Calculations on barium iron molybdate (P4/mmm) with r²SCAN+U yield a density of 6.57 g/cm³.
Calculations on cubic mercuric fluoride with r2SCAN yield a density of 9.28 g/cm³, an energy above competing phases of -220 meV/atom and a cohesive energy of 2.35 eV/atom. When it is measured, the cohesive energy is 2.25 eV per atom (heats of formation).
Calculations on sodium lanthanum sulfide (R3m) with r²SCAN+rVV10 yield a density of 3.69 g/cm³ and a cohesive energy of 4.98 eV/atom.
Calculations on BiRhLi₂ (F4̄3m) with r2SCAN yield a density of 8.28 g/cm³, an energy above competing phases of 62 meV/atom, a cohesive energy of 3.12 eV/atom and a states at Fermi level of 0.46 per eV per atom.
With r²SCAN+rVV10, we obtain for RuY₃I₃ (P2₁/m) a density of 5.63 g/cm³, an energy above competing phases of -9 meV/atom and a cohesive energy of 4.58 eV/atom.
With r2SCAN, we obtain for CuMn₂KSb₂ (I4₁md) a density of 5.13 g/cm³, an energy above competing phases of 67 meV/atom and a cohesive energy of 3.01 eV/atom.
Calculations on Mn₅Na₆Te₈ (C2) with r2SCAN yield a density of 4.10 g/cm³, an energy above competing phases of 22 meV/atom and a cohesive energy of 3.01 eV/atom.
Calculations on Be₂CsF₅ (P321) with PBE yield a density of 2.96 g/cm³, an energy above competing phases of -15 meV/atom and a cohesive energy of 4.95 eV/atom.
With r2SCAN, we obtain for Be₂IrNi (Fm3̄m) a density of 11.42 g/cm³, an energy above competing phases of -72 meV/atom, a cohesive energy of 5.44 eV/atom and a states at Fermi level of 0.24 per eV per atom.
Calculations on AlGaLi₂Te₄ (I4̄) with r2SCAN yield a density of 4.28 g/cm³, an energy above competing phases of 1 meV/atom and a cohesive energy of 3.13 eV/atom.
With PBE, we obtain for VCO₃ (R3̄c) a density of 3.74 g/cm³, an energy above competing phases of 308 meV/atom and a cohesive energy of 6.04 eV/atom.
Calculations on Ag₅LaBa₂S₆ (C2/m) with r²SCAN+rVV10 yield a density of 5.78 g/cm³, an energy above competing phases of -19 meV/atom and a cohesive energy of 4.34 eV/atom.
Calculations on AgCu3V4O12 (Im-3) with PBE yield a density of 5.90 g/cm³, an energy above competing phases of 133 meV/atom, a cohesive energy of 5.21 eV/atom and a states at Fermi level of 0.34 per eV per atom.
With r2SCAN, we obtain for Os₂KO₆ (P3̄1m) a density of 6.20 g/cm³, an energy above competing phases of 64 meV/atom, a cohesive energy of 5.06 eV/atom and a states at Fermi level of 0.41 per eV per atom.
Calculations on CsCaBi (P4/nmm) with r²SCAN+rVV10 yield a density of 4.76 g/cm³, an energy above competing phases of -99 meV/atom and a cohesive energy of 2.77 eV/atom.
Calculations on hexagonal lithium strontium phosphate with r2SCAN yield a density of 3.47 g/cm³, an energy above competing phases of 41 meV/atom and a cohesive energy of 5.49 eV/atom.